Calculated properties

Formula & System & Method & Remark & Energy of molecular adsorption, with negative values meaning bound [eV] \\
\hline
Ru (0001), bare & H2O adsorbed on a full inhibitor layer of HCOOH (bound by HCOOH → CHO2* + ½ H2; 7.6 per nm²), 1.57 nm² cell & optB88-vdW//r2SCAN+rVV10 & r2SCAN+rVV10 missed its lab check on layers' densities and losses & -0.84 \\
amorphous HfO2 with 6.7 OH per nm² & MoCl5 adsorbed on a full inhibitor layer of ethanol (bound by EtOH + OH* → C2H5O* + H2O; 5.9 per nm²), less one molecule per cell,, 1.19 nm² cell & optB88-vdW//r2SCAN+rVV10 & not checked against measurements; its electronic state is in doubt; one patch of a glass that a learned potential made; the adsorbed precursor has a lower state, perhaps behind a barrier & -0.91 \\
TiN (100), bare & tetrakis(dimethylamido)zirconium adsorbed on a full inhibitor layer of aniline (bound by aniline → C6H6N* + ½ H2; 4.5 per nm²), 1.78 nm² cell & r2SCAN+rVV10 & not checked against measurements; its electronic state is in doubt & -0.69 \\
bare Cu(111) & HfCl4 adsorbed on a full inhibitor layer of 1-octanethiol (bound by OctSH → C8H17S* + ½ H2; 6.1 per nm²), 1.48 nm² cell & r2SCAN+rVV10 & not checked against measurements & -0.29 \\
disordered RuO$_2$ layer on Ru(0001), with 3.8 OH per nm² (a model of ruthenium's native oxide) & HfCl4 adsorbed on a full inhibitor layer of (dimethylamino)trimethylsilane (bound by SiMe3(NMe2) + H* → SiC3H9* + C2H7N; 2.5 per nm²), 1.57 nm² cell & optB88-vdW//r2SCAN+rVV10 & not checked against measurements; its electronic state is in doubt; one patch of a glass that a learned potential made & -0.54 \\
W (110), bare & methoxo(methyl)bis(methylcyclopentadienyl)hafnium adsorbed on a full inhibitor layer of ethanol (bound by EtOH → C2H5O* + ½ H2; 6.7 per nm²), 1.48 nm² cell & rev-vdW-DF2//r2SCAN+rVV10 & not checked against measurements & -0.64 \\
wurtzite-type CoO(0001) surface with a bridging OH coverage of 5.7 nm⁻² (model of the native oxide of Co) & MoOF4 adsorbed, 1.40 nm² cell & optB88-vdW//r2SCAN+rVV10 & not checked against measurements; includes a rearrangement of the surface; this method nearly closes the oxide's gap & -2.74 \\
amorphous Al$_2$O$_3$ with 7.2×10¹⁴ OH/cm² & HfI4 adsorbed, 1.11 nm² cell & rev-vdW-DF2//r2SCAN+rVV10 & not checked against measurements; includes a surface proton's move; one patch of a glass that a learned potential made; the slab has a lower form & -1.97 \\
a-Si$_3$N$_4$ with 4.3 NH$_2$/nm² and 4.3 NH/nm² & TiI4 adsorbed, 1.16 nm² cell & ωB97M-V//r2SCAN+rVV10 & not checked against measurements; one patch of a glass that a learned potential made; the slab has a lower form & -1.51 \\
AlN(0001) with 0.75 ML NH$_2$ + 0.25 ML NH$_3$ on the surface Al atoms & (cyclopentadienyl)trimethoxohafnium adsorbed, 1.00 nm² cell & ωB97M-V//r2SCAN+rVV10 & not checked against measurements; the polar slab has an unscreened field & -0.88 \\
amorphous SiO$_2$ with 4.1×10¹⁴ OH/cm² & hexamethyldisilazane adsorbed, 1.45 nm² cell & ωB97M-V//r2SCAN+rVV10 & not checked against measurements; one patch of a glass that a learned potential made; the reference surface relaxed to a lower form; the slab has a lower form & -1.08 \\
amorphous TiO$_2$ with 4.1×10¹⁴ OH/cm² & bis(ethylcyclopentadienyl)ruthenium adsorbed on a full inhibitor layer of acetylacetone (enol) (bound by Hacac + OH* → C5H7O2* + H2O; 2.0 per nm²), less one molecule per cell,, 1.46 nm² cell & r2SCAN+rVV10 & not checked against measurements; one patch of a glass that a learned potential made & -0.98 \\
Cu$_2$O(100) with a bridging OH density of 5.6 nm⁻², as a model of the native oxide on Cu & bis(2,4-dimethylpentadienyl)ruthenium adsorbed, 1.43 nm² cell & rev-vdW-DF2//r2SCAN+rVV10 & not checked against measurements & -0.75 \\
hydroxylated monoclinic ZrO2(-111), with 4.5 bridging OH per nm² & H2 adsorbed on a full inhibitor layer of (dimethylamino)trimethylsilane (bound by SiMe3(NMe2) + H* → SiC3H9* + C2H7N; 3.0 per nm²), 1.33 nm² cell & r2SCAN+rVV10 & this method missed its lab check on layers' densities and losses & -0.03 \\
amorphous WO$_3$ with an OH density of 4.1 nm⁻², as a model of native W oxide & bis(cyclopentadienyl)dihydridomolybdenum adsorbed, 1.46 nm² cell & r2SCAN+rVV10 & not checked against measurements; one patch of a glass that a learned potential made & -1.35 \\
bare C54-TiSi2(001) & tetrakis(tert-butoxo)hafnium adsorbed, 1.57 nm² cell & optB88-vdW//r2SCAN+rVV10 & not checked against measurements; the slab has a lower form & -3.53 \\
Mo (110), bare & Mo(C6H6)2 adsorbed on a full inhibitor layer of acetylacetone (enol) (bound by Hacac → C5H7O2* + ½ H2; 3.3 per nm²), less one molecule per cell,, 1.54 nm² cell & r2SCAN+rVV10 & not checked against measurements; a structure isn't fully relaxed & -0.81 \\
bare Co(0001) & acetic acid adsorbed, 0.84 nm² cell & r2SCAN+rVV10 & - & -0.87 \\
amorphous Ta$_2$O$_5$ with 4.7×10¹⁴ OH/cm² & MoO2Cl2 adsorbed on a full inhibitor layer of bis(dimethylamino)dimethylsilane (bound by SiMe2(NMe2)2 + H* → SiC4H12N* + C2H7N; 3.1 per nm²), less one molecule per cell,, 1.27 nm² cell & optB88-vdW//r2SCAN+rVV10 & not checked against measurements; a better pose may have been missed; one patch of a glass that a learned potential made; the slab has a lower form & -0.58 \\
amorphous MoO$_3$ slab with a surface OH density of 4.1 per nm², modeling the native oxide on molybdenum & HfCl4 adsorbed on a full inhibitor layer of acetylacetone (enol) (bound by Hacac + OH* → C5H7O2* + H2O; 4.1 per nm²), 1.46 nm² cell & rev-vdW-DF2//r2SCAN+rVV10 & not checked against measurements; one patch of a glass that a learned potential made; the inhibitor has turned some surface atoms into loose molecules, and may etch & -1.21 \\